Simulation summary

Compound & Space group & System & Method & Remark & Result \\
\hline
Ti3Ta3Al2C4 & P3m1 & neutral Al vacancy (next to 6 Al and 6 Ti), 48-atom cell & DFT (r2SCAN) & - & average DOS within approximately ±0.4 eV of the Fermi level 0.404 states/eV per atom \\
Cs5ClBr4 & I4/m & (100) surface, 5.6 Å film & DFT (PBEsol) & - & mean nearest-neighbor separation 3.418 Å; height difference between the highest and lowest nuclei in the film 5.292 Å; smallest interatomic separation 3.317 Å \\
Li2PtSb & F-43m & Bi substituting for Sb, 1 in 8 & DFT (PBE) & - & unit-cell parameter a 6.382 Å; mean dopant-site bond length (CN = 8) 2.838 Å; relative change in volume per atom 1.262 % \\
PdNiGeSi & Pmn21, #31 & Al_Si defect, 1 in 8 & SevenNet-0 (machine-learned potential) & doubtful: it relaxed to a cell whose proportions differ from the given one's by over 8% & energy of substitution -0.36 eV \\
ordered ZrAs0.25P1.75 & Pm, #6 & - & DFT (PBE) & - & average DOS within approximately ±0.4 eV of the Fermi level 0.180 states/eV per atom \\
ordered Hf0.5Ti0.5O2 & C2/m, #12 & - & RPBE & - & cell volume per atom 13.2 Å^3/atom \\
PtCoOSe & R3m & (11-20) surface, 9.2 Å film & DFT (PBEsol) & - & specific surface energy 0.68 J/m^2 \\
rhenium nitride tetrachloride & I4, #79 & W_Re defect, 1 in 4 & r2SCAN+rVV10 & - & total spin moment ms of the cell 1 μB; maximum site-projected spin moment 0.325 μB \\
Ca2AsH & P4/mmm, #123 & neutral As_i defect, 32-atom cell & DFT (PBE) & doubtful: the moment doesn't fit the electron count, so bands are partly filled on this k-mesh & total spin moment ms of the cell 0.630 μB; maximum site-projected spin moment 0.101 μB \\
titanium monosilicide & Cmmm, #65 & (010) facet, 8.3 Å film & DFT (PBEsol) & - & specific surface energy 1.40 J/m^2 \\
Zn5S2Se2Te & I-4m2 & - & Stillinger-Weber (force field) & - & lowest optical-branch frequency at the BZ center (negative for an imaginary mode) 54.18 1/cm \\
PbSiGe2 & R3m & Sn substituting for Pb, 1 in 7 & DFT (PBEsol) & - & energy of substitution -0.64 eV \\